First-principles data

Formula	Case	Theory	Remark	Result
(001)-oriented silicon (2×1 surface, bare apart from the active site)	band of the Ge-Cl stretch of Cl bonded to Ge (one mode per cell) at the reacting site before the step Cl* + H* → HCl(g) (at neighbouring atoms of two dimers in one row (Ge-Cl and Ge-H)), cell area 2.4 nm²	r2SCAN+rVV10	not checked against measurements; this method's intensities are noisy on Si and Ge, and weak ones by twofold or more	infrared intensity I⊥ (per cell, field perpendicular to the surface plane) 16 km/mol
hydroxylated α-Al2O3(0001) (15.3 bridging OH/nm²)	band of the O-H stretch of weakly hydrogen-bonded OH bonded to two Al (one mode per cell) at the reacting site after the step O-H* + O-HfCl3* → (O)2HfCl2* + HCl (earlier: HfCl4 binds at O-H and loses Cl as HCl), cell area 1.4 nm²	DFT-PBEsol	not checked against measurements; the product may have lower forms; rough, from few k-points	per-cell infrared absorption intensity summed over x and y in the surface plane 270 km/mol
β-Si3N4(0001) functionalized with NH2 at 6.0/nm² and NH at 6.0/nm²	band of the symmetric N-H stretch of weakly hydrogen-bonded NH2 bonded to Si (5 modes per cell) at the reacting site before the step N-H* + Hf(NMe2)4 → N-Hf(NMe2)3* + HNMe2, cell area 1.5 nm²	DFT-PBEsol	not checked against measurements	infrared intensity I⊥ (per cell, field perpendicular to the surface plane) 10 km/mol
hydroxylated (101) face of α-cristobalite SiO2 with 4.9 OH nm⁻² present as single silanols	band of the O-H stretch of weakly hydrogen-bonded OH bonded to Si (the higher in wavenumber of 2 such; one mode per cell) at the reacting site before the step Hf-O-H* + HfCl4 → Hf-O-HfCl3* + HCl (earlier: HfCl4 binds at O-H and loses Cl as HCl, then H2O replaces the grafted group's Cl with OH, releasing HCl (three times)), cell area 1.6 nm²	DFT-PBEsol	not checked against measurements	infrared intensity I⊥ (per cell, field perpendicular to the surface plane) 12 km/mol
clean GaN(0001)-2×2 with Ga adatoms	band of the bend of GaH bonded to three N (mixed with the wag of H bonded to two Ga; 2 modes per cell) at the reacting site after the step H2(g) → H* + H* (at an adatom and the nearest rest atom (bare Ga and bare Ga)), cell area 1.0 nm²	r2SCAN+rVV10	not checked against measurements; the product may have lower forms; less sure, as it couples to atoms that were held	infrared intensity I⊥ (per cell, field perpendicular to the surface plane) 0.0 km/mol
hydroxylated m-HfO2(-111) surface (OH coverage: 2.3 nm⁻² terminal, 2.3 nm⁻² bridging)	band of the skeletal bend at Hf bonded to F and six O (mixed with the W-O stretch of O bonded to three Hf and W; the highest in wavenumber of 4 such; one mode per cell) at the reacting site after the step O-H* + WF6 → O-WF5* + HF, cell area 1.3 nm²	DFT-PBEsol	not checked against measurements; the product may have lower forms	infrared intensity I⊥ (per cell, field perpendicular to the surface plane) 130 km/mol